Simulation summary

We ran DD-PBE0 on HSE06 geometries on Li incorporated on the Al sublattice (Li(Al)) in wurtzite aluminum nitride (charge +1, spin 3/2, about C3v symmetry, nucleus: Li with 4 N at 2.01 to 2.10 Å, part of the defect, 2.09 Å from the atom with the most spin) and found that its isotropic ⁷Li hyperfine coupling a is -2.07 MHz, its axial ⁷Li hyperfine coupling b (A∥ = a + 2b) is -1.06 MHz, its quadrupole coupling eQVzz/h of ⁷Li is 0.15 MHz and its net spin on the atom (in its Voronoi cell) is 0.128 electrons.
When the gas-phase protolysis Ru(C2H5)Cp(CO)2 + CH3SH → Ru(C2H5)(CH3S)(CO)2 + CpH is calculated with transition-state theory with Eckart tunneling on PBE0-D3(BJ)//ωB97X-D3(BJ) (remark: the same calculation in ωB97M-V missed its lab check on rates; part of the path wasn't followed, so the barrier may be higher), the log10 of the rate constant in cm³ molecule⁻¹ s⁻¹ (100 °C, high-pressure limit) is -28.5, the log10 of the rate constant in cm³ molecule⁻¹ s⁻¹ (200 °C, high-pressure limit) is -25.7, the log10 of the rate constant in cm³ molecule⁻¹ s⁻¹ (300 °C, high-pressure limit) is -23.8 and the log10 of the rate constant in cm³ molecule⁻¹ s⁻¹ (400 °C, high-pressure limit) is -22.5.
When a surface F atom (bonded to Si of the adsorbate; accepting an H bond from N; 0.7 Å above the adsorbate-free surface's top heavy atom) beside reacted SiMe3Cl (split into C3H9FSi (with F from the slab, with no bond to the surface) and Cl (on Ga)) on GaN(10-10), with one F on each top Ga and one H on each top N (adsorbate coverage of 1.01 per nm²) is calculated with r2SCAN ΔSCF on r2SCAN+rVV10 geometries (remark: its lab check passed, but had no case like this; other products may be lower), the core-level F 1s binding energy (from the vacuum level of the adsorbate-free surface, calibrated to one measured line) is 691.79 eV.
We ran DFT (r2SCAN) on B on Si's site next to a vacancy of Si in zinc-blende SiGe (F-43m) (an ordered alloy, net spin 2 μB at charge -1 and 1 μB at charge -2) (remark: the spin is unsure; the pair isn't bound at some charges; such values missed their lab check) and found that its relaxation energy (charge -1, from the geometry of charge -2) is 0.13 eV, its Huang Rhys factor (charge -1, from the geometry of charge -2) is 11, its effective phonon energy (charge -1, along the -1/-2 configuration coordinate) is 12 meV, its relaxation energy (charge -2, from the geometry of charge -1) is 0.08 eV, its Huang Rhys factor (charge -2, from the geometry of charge -1) is 8.9 and its effective phonon energy (charge -2, along the -1/-2 configuration coordinate) is 9 meV.